Calculated properties

Formula; Symmetry; Theory; Density ρ [g/cm^3]; ΔE vs. competing phases [meV atom⁻¹]; Cohesive energy (E_coh) [eV/atom]
Ra2ScNbO6; Cmm2; r²SCAN; 7.77; 24; 6.35
tetragonal Rb3Zr2F11; I4/mmm; r²SCAN; 3.38; 56; 5.15